HSE06 gives ordered Ta₀.₂₅Nb₀.₇₅Pt₂ (Immm) (remark: doubtful: it includes the strain energy of another functional's geometry) an energy relative to the composition-weighted average of TaPt₂ and NbPt₂ in their I4/mmm forms of -0.177 meV atom⁻¹.